Task: estimate the r2SCAN+rVV10 on rev-vdW-DF2 geometries result for an ordered monolayer of the thiol C4H10S (R-SH → RS* + ½ H2, R = butyl) on pristine (110) facet of W (4.72 molecules per nm², 1 per cell) (remark: not checked against measurements).
Answer: reaction energy per molecule (from the uncoated surface and the gas, negative if favourable) -2.80 eV and work function of the uncoated surface 5.02 eV

Task: estimate the BEEF-vdW on rev-vdW-DF2 geometries result for an ordered monolayer of the phosphonic acid C12H11O3P (R-PO(OH)2 → RPO3H* + H*, R = biphenyl-4-yl, H* on a surface anion) on adsorbate-free α-Al<sub>2</sub>O<sub>3</sub>(0001) (2.56 molecules per nm², 1 per cell) (remark: not checked against measurements; protons moved, so the layer isn't quite the equation's product; includes a rearrangement of the surface).
Answer: reaction energy per molecule (from the uncoated surface and the gas, negative if favourable) -4.37 eV

Task: estimate the rev-vdW-DF2 result for an ordered monolayer of the thiol C11H24S (R-SH → RS* + ½ H2, R = undecyl) on bare TiN(100) (4.48 molecules per nm², 2 per cell) (remark: not checked against measurements).
Answer: reaction energy per molecule (from the uncoated surface and the gas, negative if favourable) -2.05 eV, reaction energy per area (from the uncoated surface and the gas, negative if favourable) -9.2 eV/nm² and work function of the uncoated surface 3.19 eV

Q: What does r2SCAN+rVV10 on rev-vdW-DF2 geometries give for an ordered monolayer of the carboxylic acid C12H24O2 (R-COOH → RCOO* + ½ H2, R = undecyl) on pristine (111) facet of Cu (5.21 molecules per nm², 2 per cell) (remark: not checked against measurements)?
A: The reaction energy per molecule (from the uncoated surface and the gas, negative if favourable) is -1.70 eV and the work function of the uncoated surface is 4.95 eV.